First-principles data

PBE0-D3(BJ)//ωB97X-D3(BJ) predicts that the YCl₂ + I⁻ channel of DEA to gaseous YCl₂I (remark: not checked against measurements) has a thermochemical threshold energy at 0 K of 0.87 eV. HSE06 on r2SCAN geometries predicts that a Ga atom (neighbours O at 1.82, 1.83, 1.85 and 1.96 Å; nearest metal Zn at 2.89 Å; 2.39 Å from the defect) at interstitial H (charge +1; as a hydroxyl; nearest metals Ga at 2.4 Å, Ga at 2.4 Å, In at 2.9 Å, In at 3.1 Å and Ga at 3.1 Å) in amorphous In-Ga-Zn oxide (In:Ga:Zn = 2:2:1) (remark: such values missed their lab check; a learned potential made the glass) has a quadrupole coupling C_Q of ⁷¹Ga of 27.3 MHz and a field-gradient asymmetry η of 0.36. RPBE//rev-vdW-DF2 gives the elementary step SiH₃OH* + * → SiH₂OH* + H* on Ru(10-15) (remark: it probably has a faster way to split; no saddle, as the path falls straight to the products; a reactant or product has no intact minimum) an energy of the proposed path's top relative to the gas-phase reactant of -2.14 eV. DFT-r2SCAN gives an O atom (bonded to 3 Zn; to 4 Zn without the defect; 3.41 Å from the defect) at an O vacancy holding one H (charge +1; as H on metal; the missing O was bonded to 1 Ga and 3 Zn; nearest metals Ga at 1.8 Å, Zn at 1.9 Å, Zn at 2.4 Å, Zn at 3.0 Å and Zn at 3.2 Å) in Ga-Zn-O in the amorphous phase (Ga:Zn at. ratio 1:2) (remark: such values missed their lab check; a learned potential made the glass; the sign means little, as η is near 1) a quadrupole coupling C_Q of ¹⁷O of 3.33 MHz and a field-gradient asymmetry η of 0.95. HSE06 on r2SCAN+rVV10 geometries predicts that tetragonal (P42/nmc) HfO2 with Sc on 6.25% of the cation sites and compensating vacancies on 1.56% of the O sites (clamped to the polar phase's (001) plane at -1% biaxial strain, in its own lowest orientation, one quasi-random Hf30Sc2O63 cell) (remark: not checked against measurements) has a calculated band gap (counting any defect levels) of 5.8 eV. ωB97M-V//ωB97X-D3(BJ) gives gaseous GaBr (name: gallium monobromide) a Br 4p share of the orbital emptied by vertical ionization of 49 %, a Ga 4s share of the orbital emptied by vertical ionization of 35 %, a Ga 4p share of the orbital emptied by vertical ionization of 13 % and a root-mean-square radius of the orbital emptied by vertical ionization of 2.0 Å. DFT-HSE06 predicts that LuRu intermetallic (space group Pm-3m) (remark: not checked against measurements) has a Fermi surface area summed over both spins of 39.7 Å⁻², a mean Fermi velocity of 9.73 ×10⁵ m/s and a density of states at the Fermi level of 0.469 states/(eV atom). r2SCAN + T-matrix and Boltzmann transport predicts that V_O in rutile germania (space group P4₂/mnm) (q = +2, without phonon-carrier scattering, orientational average) (remark: this method missed its lab check on dopants that give free carriers; the defect's scattering is probably a little low; a lower structure may have been missed; this charge state may not be the stable one) has a threshold defect concentration (lowering the lattice thermal conductivity at 300 K by 10%) of 3.7e+19 cm⁻³ and a threshold defect concentration (lowering the lattice thermal conductivity at 300 K by 50%) of 5.4e+20 cm⁻³. rev-vdW-DF2//r2SCAN+rVV10 gives SiHMe3 adsorbed on bare Si(100), with buckled dimers (p(2×2)) (intact molecule, surface coverage 0.85 nm^-2) (remark: the same calculation in r2SCAN+rVV10 missed its lab check) an adsorption energy (negative if bound) of -0.84 eV. PBEsol on HSE06 geometries gives a Fe atom occupying a Si lattice site in low quartz (silica) (charge 0, spin 2, about C2 symmetry, nucleus: O with 2 Si at 1.61 to 1.62 Å, 3.51 Å from the atom with the most spin, mean of 2 alike) an isotropic ¹⁷O hyperfine coupling a of -0.80 MHz, an axial ¹⁷O hyperfine coupling b (A∥ = a + 2b) of -0.31 MHz, a quadrupole coupling eQVzz/h of ¹⁷O of -5.22 MHz and a net spin on the atom (in its Voronoi cell) of 0.004 electrons. ωB97X-D3(BJ) gives gaseous SO2Cl⁻ (singlet, anion of: chlorodioxosulfur) a harmonic wavenumber (mode 1 of 6 in ascending order) of 180 cm-1, a harmonic wavenumber (mode 2 of 6 in ascending order) of 208 cm-1, a harmonic wavenumber (mode 3 of 6 in ascending order) of 378 cm-1, a harmonic wavenumber (mode 4 of 6 in ascending order) of 549 cm-1, a harmonic wavenumber (mode 5 of 6 in ascending order) of 1172 cm-1 and a harmonic wavenumber (mode 6 of 6 in ascending order) of 1315 cm-1. ωB97M-V//ωB97X-D3(BJ) gives the gas-phase dissociative electron attachment e⁻ + MoO2(Me-amd) → MoO2 + Me-amd⁻ (Me-amd: N,N'-dimethylacetamidinato) (remark: not checked against measurements) a thermochemical threshold energy at 0 K of 3.40 eV. r2SCAN+rVV10 gives the reaction O-H* + SiHCl3 → O-SiHCl2* + HCl on amorphous Al2O3 with 7.2 OH per nm² (1.11 nm² cell) (remark: one patch of a glass that a learned potential made; other bonds change too; the slab has a lower form) a length of the new Si-O bond in the product of 1.57 Å. ωB97X-D3(BJ) predicts that oxygen atom transfer between CrO₂Cl₂ and CO to give CrOCl₂ and CO₂ in the gas phase (remark: spin-contaminated) has an activation entropy at 298 K and 1 bar (from separated reactants, singlet path) of -124.8 J/(mol K) and a zero-point contribution to the activation enthalpy (from separated reactants, singlet path) of 0.0 kJ/mol. HSE06 (relaxed in HSE06) gives oxygen vacancy in amorphous mixed In–Ga oxide, metal ratio In:Ga = 1:1 (model 3 (180 atoms/cell), Fermi level at E_C, reservoir ½O₂) (remark: a learned potential made the glass; not checked against measurements; corrected for the glass's own relaxation) a lowest formation energy plus long-range migration barrier (charge +2) of 3.52 eV. PBEsol on rescaled r2SCAN geometries gives a pair of nitrogen and oxygen interstitials in molybdenum (Mo) (space group Im-3m) (supercell with 108 lattice sites) (remark: not checked against measurements; the interaction reaches far, so further shells and periodic images may matter) a binding energy (of the most stable configuration found, positive if they attract) of 0.525 eV.